BaSrZr2O6 (space group Imm2, no. 44), 8 GPa
functional: DFT-LDA
calculated minimum vertical band gap: 3.589 eV

LaRu3Si2 (space group P6/mmm, no. 191), P6/mmm starting geometry
functional: DFT-LDA
N(E) within ~0.4 eV of E_F: 0.830 states/eV per atom

Li6CoCl8 Suzuki phase, biaxially strained by -0.8% in the (111) plane
functional: HSEsol
remark: doubtful: the cells may be in different spin or electronic states, so their differences needn't come from the stated change
maximum site-projected spin moment: 2.656 Bohr magnetons

CoNi2As3 (space group Cmc21)
functional: DFT (PBE)
unit-cell edge length a: 10.85 Å
b-axis length: 6.155 Å
c-axis length: 5.086 Å

Mg2ZnO3 (space group I4/mmm, no. 139), biaxially strained by +1.5% in the (001) plane
functional: rigid-ion Morse (force field)
ΔE vs. the undeformed cell: 4.042 meV/atom
mean in-plane stress (negative in compression): 4.429 GPa

Eu12Co6Pb (space group Im-3, no. 204)
functional: PBE+U
unit-cell edge length a: 10.51 Å

Sr2HfSnO6 (space group I4/m, no. 87)
functional: SevenNet-0 (machine-learned potential)
min. optical phonon freq. at Γ (imag. as negative): -79.95 cm^-1

WMo3Se2Te6 (space group Cm, no. 8)
functional: rev-vdW-DF2
ΔH_f: -0.3 eV atom⁻¹

Mg2Zn3S4Se (space group R3m)
functional: SevenNet-0 (machine-learned potential)
cell volume per atom: 22 Å3/atom

TlHgCl3 (space group Pm-3m, no. 221)
functional: PET-MAD-S 1.6 (machine-learned potential)
remark: without LO-TO splitting
highest-frequency Γ mode without LO–TO splitting: 244 cm^-1

Ni2GeSi (space group Pmc21, no. 26), -1.5% uniaxial deformation along [010], cell otherwise fixed
functional: LDA (VWN)
N(E) within ~0.2 eV of E_F: 0.263 states/eV per atom

TiNb5N6 (space group P-6m2, no. 187)
functional: DFT (PBE)
N(E) within ~0.4 eV of E_F: 0.278 states/eV per atom

bcc iron
functional: DFT-LDA
magnetic moment per atom: 2.1 μ_B/atom
measured: saturation moment per atom = 2.22 μB (ground state)

Pd2TeSeS2, ultrathin sheet, strained -1% along both in-plane axes
functional: PET-OMat-S (machine-learned potential)
ΔE vs. the undeformed cell: 1.926 meV/atom
avg. in-plane σ_2D (tension > 0): -0.568 N/m

PtAg3 (space group Pm-3m, no. 221)
functional: DFT (PBE)
min. optical phonon freq. at Γ (imag. as negative): 106.9 cm^-1

trigonal Te (space group P3121), +1% biaxial strain in the (0001) plane
functional: DFT (PBE)
remark: doubtful: the gap is so narrow that the bands may be inverted
hole conductivity effective mass (directional harmonic mean): 0.128 m_e
measured: unstrained Te (P3121): hole mass = 0.19 m_e (density-of-states)